First-principles data

At the HSE06+D3(BJ)//r²SCAN+rVV10 level, a 4-atom Mn cluster on the bare, p(2×2)-reconstructed Si(100) surface with buckled dimers (most stable cluster geometry obtained, surface reaction not included) (remark: the same calculation in r2SCAN+rVV10 missed its lab check; includes a change of depth between the clusters; its magnetic state differs between methods; the flat form isn't level) shows a ΔE of fission into supported clusters of size 2 and 2 of 0.42 eV.